zinc blende ZnO co-doped with 16.7% Li and 16.7% Ga on the cation sites (zero pressure, one Zn32Li8Ga8O48 SQS) was studied in r²SCAN+rVV10 (remark: the same calculation in HSE06 missed its lab check), where its calculated band gap (counting any defect levels) equals 1.44 eV. Within HSE06 on r²SCAN+rVV10 geometries, polar o-Hf0.5Zr0.5O2 with 12.5% of the cations replaced by Ce (film orientation (111), biaxial strain +2%, one Hf14Zr14Ce4O64 SQS, switching path: uniform, via Pbcm, oxygen through the cation planes) is found to have a calculated band gap (at the transition state) of 3.69 eV. Within DFT (PBEsol), layered hexagonal Al0.75Sc0.25N (layers constrained to be planar) co-doped with 8.33% Be on the cation sublattice and 8.33% O on the anion sublattice (zero pressure, one Al32Sc12Be4N44O4 SQS) (remark: the same calculation in HSE06 missed its lab check) is found to have a calculated band gap (counting any defect levels) of 1.93 eV. Within HSE06 on r²SCAN+rVV10 geometries, wurtzite MgO with 8 Zn for Mg in 16 formula units (one quasi-random cell, stress-free, space group P1) (remark: not checked against measurements; the wurtzite cell's phonons weren't tested) is found to have a calculated band gap of 3.76 eV. Within DD-PBE0 on r²SCAN+rVV10 geometries, a (110) SrTiO3/CaTiO3 perovskite SL (P-1 phase, 2/2 cation-layer periodicity, no external stress) (remark: not checked against measurements) is found to have a calculated band gap of 3.70 eV. Within DFT-LDA, a bilayer of HfSSe (Se-Hf-S from the bottom) on HfSSe (S-Hf-Se from the bottom) in AbC BcA stacking (stacking listed bottom to top, anions in uppercase) (remark: not checked against measurements) is found to have a calculated band gap of 0.37 eV. Al-doped ferroelectric orthorhombic ZrO2 (Pca2_1) with 12.5% of the cations substituted, the dopants clustered on neighboring sites and charge-compensating vacancies on 3.12% of the O sites (uniform P → −P switching, O through the cation planes via Pbcm, unstressed Zr28Al4O62 cell) was studied in HSE06 on r²SCAN+rVV10 geometries, where its calculated band gap (at the transition state) equals 5.03 eV. wurtzite-type GaN with zinc substituted on 16.7% and silicon on 16.7% of the cation sites ((0001) thin film, +2% epitaxial strain, one Ga32Zn8Si8N48 SQS supercell, lowest unconstrained path found for ferroelectric switching of 48 f.u.) was studied in HSE06 on r²SCAN+rVV10 geometries, where its calculated band gap (at the transition state) equals 2.69 eV. a bilayer of GaSe-type GaInS2 (S-Ga-In-S from the bottom) on SnSe2 in AbC BaaB stacking (sites lettered from the bottom, anions in capitals, strained to a common lattice) was studied in DFT-LDA (remark: not checked against measurements), where its calculated band gap equals 0.57 eV. Within HSE06 on r²SCAN+rVV10 geometries, layered hexagonal AlN (layers constrained to be planar) co-doped with 2.08% Hf on the cation sublattice and 2.08% C on the anion sublattice (zero pressure, one Al47HfCN47 SQS) (remark: this method missed its lab check) is found to have a calculated band gap (counting any defect levels) of 4.58 eV. Sr-doped polar orthorhombic Hf0.5Zr0.5O2 (Pca2₁) with Sr on 6.25% of cation sites and charge-compensating vacancies on 3.12% of O sites ((001)-oriented film at +2% biaxial strain, single Hf15Zr15Sr2O62 special quasirandom structure) was studied in DFT (PBEsol) (remark: not checked against measurements), where its calculated band gap (counting any defect levels) equals 3.48 eV. polar o-Hf0.5Zr0.5O2 co-doped with cation-site Al (3.12%) and anion-site H (1.56%) (zero pressure, one Zr16Hf15AlO63H SQS) was studied in HSE06 hybrid DFT (remark: not checked against measurements), where its calculated band gap (counting any defect levels) equals 5.64 eV. Within HSE06 on r²SCAN+rVV10 geometries, Y-doped polar orthorhombic HfO2 (Pca2₁) with Y on 12.5% of cation sites and charge-compensating vacancies on 3.12% of O sites (ε = -2% (biaxial), (001) film, Hf28Y4O62 SQS supercell, uniform P reversal along the tetragonal-mediated path) is found to have a calculated band gap (at the transition state) of 5.67 eV. polar orthorhombic (Pca21) Hf0.5Zr0.5O2 with Tm on 6.25% of the cation sites and compensating vacancies on 1.56% of the O sites (stress-free, one quasi-random Hf15Zr15Tm2O63 cell, uniform polarization reversal with the polar and spacer layers swapping roles) was studied in HSE06 on r²SCAN+rVV10 geometries (remark: the band's highest image may be no saddle; 4f levels left out), where its calculated band gap (at the transition state) equals 5.26 eV. Within HSE06 on r²SCAN+rVV10 geometries, monoclinic P21/c ZrO2 co-doped with La (6.25%) and V (6.25%) on the cation sublattice (zero pressure, one Zr28La2V2O64 SQS) (remark: not checked against measurements) is found to have a calculated band gap (counting any defect levels) of 3.54 eV. centrosymmetric orthorhombic (Pbcn) HfO2 with Mg dopants on 6.25% and W dopants on 6.25% of the metal sites (zero pressure, one Hf28Mg2W2O64 SQS) was studied in DFT-LDA (remark: not checked against measurements), where its calculated band gap (counting any defect levels) equals 2.91 eV.